{"formula": "CsLiS", "sg": "No. 198", "xc": "r2SCANh", "calculated least direct gap [eV]": 4.27, "density [g/cm³]": 3.53, "energy above competing phases [meV/atom]": 35}
{"formula": "Heusler Li2CaSn", "xc": "DFT-PBE", "net magnetic moment [μB/atom]": 0.00}